LaVSn [P4/nmm] by r2SCAN -> bulk modulus 60 GPa
FeRh₅ [Cmmm] by r2SCAN -> bulk modulus 255 GPa
BaMgAuAl2 [Imm2] by r2SCAN -> bulk modulus 56 GPa
CaAuAl₃ [I4mm] by r2SCAN -> bulk modulus 79 GPa